{"compound": "bare W(110) slab", "system": "reaction Hf(NMe2)4 → C8H23HfN4* + H* (by C-H scission; Hf(NMe2)4 = tetrakis(dimethylamido)hafnium) at a full inhibitor layer of acetic acid (bound by AcOH → C2H3O2* + ½ H2; 7.4 per nm²), slab cell with a surface area of 1.48 nm²", "method": "rev-vdW-DF2//r2SCAN+rVV10", "remark": "not checked against measurements; the inhibitors move aside, over an unknown barrier", "transition-state energy (relative to the separated reactants) [eV]": 2.45, "activation barrier (from the adsorbed state) [eV]": 2.95, "shift of the transition-state energy by the inhibitor (inhibited less uninhibited surface, each at its best site) [eV]": 5.49, "reaction energy (from the separated reactants to the adsorbed products) [eV]": 1.27}
{"compound": "HfSiO4 (amorphous)", "system": "reaction Hf-O + H2O → Hf-OH + H-O of one molecule with one Hf-O bond, for a single site chosen for its low-energy transition state, bond length 2.01 Å, the Hf under attack bound to 6 O and the departing O to 1 Si and 1 Hf at 103° to that bond", "method": "rev-vdW-DF2 on r2SCAN+rVV10 geometries", "remark": "barely checked against measurements; a learned potential made the glass; other bonds change too; probably about 0.2 eV too low, to judge by coupled cluster on molecules; the search is unsure in glasses with a metal; the attacked bond doesn't fully break", "transition-state energy (relative to the free gas and the empty glass) [eV]": -0.65}
{"compound": "bare Cu(111)", "system": "reaction Ru(EtCp)2 → C14H17Ru* + H* (by C-H scission; Ru(EtCp)2 = bis(ethylcyclopentadienyl)ruthenium) at a full inhibitor layer of butylphosphonic acid (bound by BuPO3H2 → PC4H10O3* + ½ H2; 5.4 per nm²), 1.48 nm² cell", "method": "optB88-vdW//r2SCAN+rVV10", "remark": "not checked against measurements; a surface atom is drawn up, over an unknown barrier; from a constrained structure, not a true saddle", "transition-state energy (relative to the separated reactants) [eV]": 2.56, "activation barrier (from the adsorbed state) [eV]": 3.37, "shift of the transition-state energy by the inhibitor (inhibited less uninhibited surface, each at its best site) [eV]": 2.39}
{"compound": "a-Si3N4 surface bearing 4.3 NH2 groups and 4.3 NH groups per nm²", "system": "reaction [C5HF6O2]* + HfCp(NMe2)3 → NMe2* + [C5HF6O2]Hf(C5H5)(NMe2)2 (HfCp(NMe2)3 = (cyclopentadienyl)tris(dimethylamido)hafnium) at a full inhibitor layer of hexafluoroacetylacetone (enol) (bound by Hhfac + NH2* → C5HO2F6* + NH3; 1.7 per nm²), less one molecule per cell,, slab cell with a surface area of 1.16 nm²", "method": "HSE06-D3(BJ)//r2SCAN+rVV10", "remark": "not checked against measurements; a higher saddle may lie on the way; from a constrained structure, not a true saddle; its edge-sharing tetrahedra may be unusually reactive; one patch of a glass that a learned potential made; other bonds change too; the slab has a lower form", "transition-state energy (relative to the separated reactants) [eV]": 1.25, "activation barrier (from the adsorbed state) [eV]": 2.39}
{"compound": "bare Ru(0001) slab", "system": "reaction Hf(OiPr)4 → C12H27HfO4* + H* (by C-H scission; Hf(OiPr)4 = tetraisopropoxohafnium) at a full inhibitor layer of butanethiol (bound by BuSH → C4H9S* + ½ H2; 5.7 per nm²), less one molecule per cell,, slab cell with a surface area of 1.57 nm²", "method": "optB88-vdW//r2SCAN+rVV10", "remark": "not checked against measurements; an unconfirmed saddle", "transition-state energy (relative to the separated reactants) [eV]": 0.01, "activation barrier (from the adsorbed state) [eV]": 1.39, "shift of the transition-state energy by the inhibitor (inhibited less uninhibited surface, each at its best site) [eV]": 2.14}
{"compound": "a-HfO2 (6.7 OH/nm²)", "system": "reaction Hf(NMe2)4 → HfC8H24N4(H)* (in which the surface's O-H bond parts, with what it took from the surface in brackets; Hf(NMe2)4 = tetrakis(dimethylamido)hafnium) at a full inhibitor layer of bis(dimethylamino)dimethylsilane (bound by SiMe2(NMe2)2 + H* → SiC4H12N* + C2H7N; 1.7 per nm²), less one molecule per cell,, slab cell with a surface area of 1.19 nm²", "method": "HSE06-D3(BJ)//r2SCAN+rVV10", "remark": "not checked against measurements; one patch of a glass that a learned potential made; other bonds change too", "transition-state energy (relative to the separated reactants) [eV]": -1.61, "shift of the transition-state energy by the inhibitor (inhibited less uninhibited surface, each at its best site) [eV]": 0.86, "reaction energy (from the separated reactants to the adsorbed products) [eV]": -3.27}
{"compound": "clean TiN(100)", "system": "reaction MoCp2H2 → C10H11Mo* + H* (by C-H scission, with the H going to the surface's N; MoCp2H2 = bis(cyclopentadienyl)dihydridomolybdenum), slab cell with a surface area of 1.16 nm²", "method": "RPBE//r2SCAN+rVV10", "remark": "r2SCAN+rVV10 missed its lab check on barriers; a higher saddle may lie on the way; crowded by its periodic images", "transition-state energy (relative to the separated reactants) [eV]": 1.74}
{"compound": "a-SiO2 (4.1 OH/nm²)", "system": "reaction [C2H3O2]* + Mo(cht)(CO)3 → [C2H3O2]Mo(cht)(CO)2* + CO (Mo(cht)(CO)3 = tricarbonyl(cycloheptatriene)molybdenum) at a full inhibitor layer of acetic acid (bound by AcOH + OH* → C2H3O2* + H2O; 3.4 per nm²), slab cell with a surface area of 1.45 nm²", "method": "rev-vdW-DF2//r2SCAN+rVV10", "remark": "not checked against measurements; an unconfirmed saddle; one patch of a glass that a learned potential made; the slab has a lower form", "transition-state energy (relative to the separated reactants) [eV]": 0.91, "activation barrier (from the adsorbed state) [eV]": 1.54}
{"compound": "clean Si(001)-(2×1) with one top-layer Ga neighbour that is not bonded to the reaction site, at the nearest like site", "system": "reaction PH3(g) → PH2* + H* (dissociative adsorption) at the two atoms of one dimer (bare Si and bare Si), lateral cell area of 2.36 nm²", "method": "RPBE//r2SCAN+rVV10", "remark": "r2SCAN+rVV10 missed its lab check on barriers", "transition-state energy (relative to the separated reactants) [eV]": 0.02, "reverse barrier [eV]": 1.78}
{"compound": "bare Mo(110) slab", "system": "reaction Mo(C6H6)2 → C12H11Mo* + H* (by C-H scission) at a full inhibitor layer of acetylacetone (enol) (bound by Hacac → C5H7O2* + ½ H2; 3.3 per nm²), less one molecule per cell,, slab cell with a surface area of 1.54 nm²", "method": "rev-vdW-DF2//r2SCAN+rVV10", "remark": "not checked against measurements; a spectator ligand has slipped on or left its metal; a structure isn't fully relaxed; from a constrained structure, not a true saddle", "transition-state energy (relative to the separated reactants) [eV]": 1.81, "activation barrier (from the adsorbed state) [eV]": 2.50, "shift of the transition-state energy by the inhibitor (inhibited less uninhibited surface, each at its best site) [eV]": 4.74}
{"compound": "a-Al2O3 (7.2 OH/nm²)", "system": "reaction [C4H7O2]* + Mo(CO)6 → [C4H7O2]Mo(CO)5* + CO at a full inhibitor layer of butanoic acid (bound by nPrCOOH + OH* → C4H7O2* + H2O; 4.5 per nm²), slab cell with a surface area of 1.11 nm²", "method": "HSE06-D3(BJ)//r2SCAN+rVV10", "remark": "not checked against measurements; one patch of a glass that a learned potential made; the slab has a lower form", "transition-state energy (relative to the separated reactants) [eV]": 1.14, "activation barrier (from the adsorbed state) [eV]": 1.65, "reaction energy (from the separated reactants to the adsorbed products) [eV]": 0.85, "reaction energy (from the separated reactants to the separated products) [eV]": 0.94}
{"compound": "wurtzite CoO(0001) with 5.7 bridging OH per nm² (a model of cobalt's native oxide)", "system": "reaction aniline → NHPh* + H* (by N-H scission), 1.40 nm² cell", "method": "optB88-vdW//r2SCAN+rVV10", "remark": "r2SCAN+rVV10 missed its lab check on barriers; a lower path may exist; this method nearly closes the oxide's gap", "transition-state energy (relative to the separated reactants) [eV]": -0.70}
{"compound": "SiO2 glass with six Si atoms per OH group (represented by Si36O75H6)", "system": "reaction Si-O + H2 → Si-H + H-O of one molecule with one Si-O bond, representative scissile bond of 1.61 Å, attacked Si center 4-fold coordinated by O, departing O 2-fold by Si with a bond angle of 157°", "method": "r2SCAN on r2SCAN+rVV10 geometries", "remark": "barely checked against measurements; the glass is a bond-switching model; probably about 0.2 eV too low, to judge by coupled cluster on molecules", "transition-state energy (relative to the free gas and the empty glass) [eV]": 2.72, "activation barrier (from the molecule's lowest state beside the bond) [eV]": 2.25}
{"compound": "a-TiO2 (4.1 OH/nm²)", "system": "reaction O-H* + Ti(NMe2)4 → O-Ti(NMe2)3* + HNMe2 (Ti(NMe2)4 = tetrakis(dimethylamido)titanium) at a full inhibitor layer of butanethiol (bound by BuSH + OH* → C4H9S* + H2O; 2.7 per nm²), slab cell with a surface area of 1.46 nm²", "method": "rev-vdW-DF2//r2SCAN+rVV10", "remark": "not checked against measurements; a lower path may exist; a surface atom is drawn up, over an unknown barrier; from a constrained structure, not a true saddle; one patch of a glass that a learned potential made; the top may be a constrained point on the way into the layer", "transition-state energy (relative to the separated reactants) [eV]": -0.48}
{"compound": "organosilica glass (SiCOH) with Si:CH3 = 3:2 (model composition Si27C18O45H54)", "system": "reaction Si-CH3 + H2O → Si-OH + CH4 of one molecule with one Si-CH3 bond, single typical site: bond length 1.84 Å, Si under attack with 3 O and 1 C neighbors, departing C with 3 H and 1 Si neighbors and angles to the bond of 110°, 111° and 111°", "method": "PBE0-D3(BJ) on r2SCAN+rVV10 geometries", "remark": "barely checked against measurements; the glass is a bond-switching model; probably about 0.2 eV too low, to judge by coupled cluster on molecules", "transition-state energy (relative to the free gas and the empty glass) [eV]": 1.84, "activation barrier (from the molecule's lowest state beside the bond) [eV]": 2.20}
{"compound": "a-Ta2O5 (4.7 OH/nm²)", "system": "reaction O-[C3H9Si]* + Hf(NMe2)4 → O-Hf(NMe2)3* + [C3H9Si]NMe2 (Hf(NMe2)4 = tetrakis(dimethylamido)hafnium) at a full inhibitor layer of (dimethylamino)trimethylsilane (bound by SiMe3(NMe2) + H* → SiC3H9* + C2H7N; 3.9 per nm²), less one molecule per cell,, slab cell with a surface area of 1.27 nm²", "method": "ωB97M-V//r2SCAN+rVV10", "remark": "not checked against measurements; from a constrained structure, not a true saddle; one patch of a glass that a learned potential made; the slab has a lower form", "transition-state energy (relative to the separated reactants) [eV]": 0.95, "activation barrier (from the adsorbed state) [eV]": 1.62}
{"compound": "non-crystalline SiOCN with 11 atom % H (represented by Si40O40N18C10H14)", "system": "reaction Si-O + H2O → Si-OH + H-O of one molecule with one Si-O bond, one bond chosen for a low TS, 1.68 Å long, coordination 2 O + 2 C at the attacked Si and 2 Si at the leaving O, angle at that O 133°", "method": "r2SCAN+rVV10", "remark": "barely checked against measurements; the glass is a bond-switching model; probably about 0.2 eV too low, to judge by coupled cluster on molecules; the attacked bond doesn't fully break", "transition-state energy (relative to the free gas and the empty glass) [eV]": 0.36, "activation barrier (from the molecule's lowest state beside the bond) [eV]": 0.66}
{"compound": "amorphous SiBCN with 8% H (modelled as Si28B24N54C8H10)", "system": "reaction Si-N + H2O → Si-OH + H-N of one molecule with one Si-N bond, at one 1.74 Å bond picked as typical, with the attacked Si bonded to 4 N, and the leaving N to 1 B and 2 Si at angles of 116° and 121° to the bond", "method": "r2SCAN+rVV10", "remark": "barely checked against measurements; the glass is a bond-switching model; other bonds change too; this glass's gap and easiest reactions may be those of defects; probably about 0.2 eV too low, to judge by coupled cluster on molecules; the attacked bond doesn't fully break", "transition-state energy (relative to the free gas and the empty glass) [eV]": 1.26, "activation barrier (from the molecule's lowest state beside the bond) [eV]": 1.15}
{"compound": "InGaZnO4 (amorphous)", "system": "reaction Zn-O + H2O → Zn-OH + H-O of one molecule with one Zn-O bond, lowest value found among bonds of this type", "method": "r2SCAN on r2SCAN+rVV10 geometries", "remark": "barely checked against measurements; a learned potential made the glass; probably about 0.2 eV too low, to judge by coupled cluster on molecules; the search is unsure in glasses with a metal; the molecule may have easier ways to react; the attacked bond doesn't fully break", "transition-state energy (relative to the free gas and the empty glass) [eV]": 0.13}